Ga3Mg2O8Sc (space group Cm), +0.75% biaxial strain in the (001) plane
functional: LDA
electron effective mass m*: 0.29 m0

Sr2Nb2O7 (space group Cmc21)
functional: SCAN
electron effective mass m*: 0.97 m0